First-principles data

Within r²SCAN on HSE06 geometries, a C–P defect pair (C_{P}–P_{In}) in ZB InP (charge 0, spin 1/2, about Cs symmetry, nucleus: P with 1 P at 2.37 Å and 3 In at 2.60 to 2.67 Å, 3.8 Å from the atom with the most spin, mean of 2 alike) (remark: the isotropic part lacks core polarization) is found to have an isotropic component of the phosphorus-31 hyperfine tensor of 190 MHz and a dipolar ³¹P hyperfine coupling T (A∥ = A_iso + 2T) of 19.6 MHz.
Within PBEsol on HSE06 geometries, an O–S defect pair (O_{P}–S_{P}) in zincblende GaP (charge +1, spin 1/2, about Cs symmetry, nucleus: P with 4 Ga at 2.36 to 2.37 Å, 9.81 Å from the atom with the most spin) (remark: this charge is never the stable one; the isotropic part lacks core polarization; in a test radical the isotropic part was over 25% off the all-electron value) is found to have an isotropic component of the phosphorus-31 hyperfine tensor of 10.1 MHz and a dipolar ³¹P hyperfine coupling T (A∥ = A_iso + 2T) of 1.66 MHz.
Within DD-PBE0 on HSE06 geometries, a Li–P defect pair (Li_{Ga}–P_{N}) in wurtzite GaN in P6₃mc, no. 186 (charge +1, spin 1/2, about C1 symmetry, nucleus: P with 1 N at 1.75 Å, 1 Li at 2.28 Å and 2 Ga at 2.32 to 2.33 Å, part of the defect and with the most spin) (remark: this charge is never the stable one; the isotropic part lacks core polarization) is found to have an isotropic component of the phosphorus-31 hyperfine tensor of 270 MHz and a dipolar ³¹P hyperfine coupling T (A∥ = A_iso + 2T) of 183 MHz.
Within r²SCAN on HSE06 geometries, an Al–P defect pair (Al_{Si}–P_{Si}) in hafnon (HfSiO₄) (charge -1, spin 1/2, about C1 symmetry, nucleus: P with 4 O at 1.60 to 1.69 Å, part of the defect and with the most spin) (remark: this charge is never the stable one; the isotropic part lacks core polarization) is found to have an isotropic component of the phosphorus-31 hyperfine tensor of 2918 MHz and a dipolar ³¹P hyperfine coupling T (A∥ = A_iso + 2T) of 128 MHz.